Q: What does HSE06 ΔSCF on r2SCAN geometries give for the O atom (of those within 4 Å) whose 1s level changes most at an O vacancy holding one H (charge +1) in a-InGaZnO4 (cooling rate 270 K/ps) (remark: not checked against measurements; a learned potential made the glass; some sites include a lasting rearrangement of the glass)?
A: The 1-sigma scatter of the oxygen 1s core-electron binding energy shift (ΔCEBE) across 24 sites is 0.43 eV.

Task: estimate the ωB97M-V//r2SCAN+rVV10 result for the reaction Si-H* + MoOCl4 → Si-(MoOCl4·H)* on α-cristobalite SiO2(101) (Si-H coverage 4.9 nm⁻²) (supercell area of 1.63 nm²) (remark: r2SCAN+rVV10 missed its lab check on barriers).
Answer: activation barrier from the adsorbed state 1.53 eV and ETS relative to the separated reactants 0.97 eV

Q: What does DFT-HSE06 give for the F_i–As_Si pair in Si (elemental silicon) (charge +1, spin 1/2, about Cs symmetry, nucleus: Si with 4 Si at 2.34 to 2.35 Å, 5.59 Å from the atom with the most spin) (remark: this charge is never the stable one; probably depends on the cell's size; the isotropic part lacks core polarization)?
A: The ²⁹Si HFC Axx (principal value of smallest magnitude) is -18.4 MHz, the intermediate-magnitude principal value of the ²⁹Si hyperfine tensor is -18.6 MHz and the ²⁹Si A-tensor eigenvalue of greatest magnitude is -22.0 MHz.

Q: What does ωB97M-V//PBE0-D3(BJ) give for the gas-phase reaction SiCl(CH3)3 → Si(CH2)(CH3)2 + HCl (remark: this method missed its lab check on main-group barriers; the saddle lies below the separated products)?
A: The activation enthalpy of an individual reaction step at 298 K is 310.2 kJ/mol.

Q: What does HSE06 + Boltzmann transport with a constant mean free path give for ScCuSi [P-62m] (r2SCAN structure) (remark: not checked against measurements)?
A: The orbital magnetoresistance with the field perpendicular to the current (three-axis average, field × mean free path = 100 T nm) is 1.1 %, the orbital magnetoresistance with the field perpendicular to the current (three-axis average, field × mean free path = 1000 T nm) is 56 %, the orbital Δρ/ρ (B ∥ I, three-axis average, Bℓ = 100 T nm) is 0.36 % and the orbital Δρ/ρ (B ∥ I, three-axis average, Bℓ = 1000 T nm) is 10 %.

Task: estimate the r2SCAN+rVV10 result for t-ZrO2:Ga (P42/nmc) with 6.25% Ga on the cation sublattice and 1.56% charge-compensating V_O on the O sublattice (lattice-matched to the polar phase's (111) plane under -1% biaxial strain, own minimum-energy orientation, cation disorder from a single Zr30Ga2O63 SQS).
Answer: mean Bader net atomic charge on gallium 1.99 e, mean Bader net atomic charge on zirconium 2.69 e and mean Bader net atomic charge on oxygen -1.34 e

Task: estimate the ωB97M-V//ωB97X-D3(BJ) result for the gas-phase dissociative electron attachment e⁻ + SnH(OMe)2 → Sn(OMe)2 + H⁻ (remark: not checked against measurements).
Answer: thermodynamic threshold (T = 0 K) 0.15 eV

Task: estimate the LDA on rescaled PBEsol geometries result for the surface step with line direction [1-11] on the (110) plane of MoSi2 (moly disilicide) (C11b structure, unreconstructed, one layer high, from the vicinal (3 2 -1) surface with terraces 9.8 Å wide, lowest-energy edge termination in PBEsol at midway chemical potentials, whose least coordinated atom is Si with 5 neighbours, stoichiometric) (remark: such dipoles came out smaller than the few measured ones).
Answer: dipole moment per step-edge period μ_step (positive for a work function decrease) -0.130 D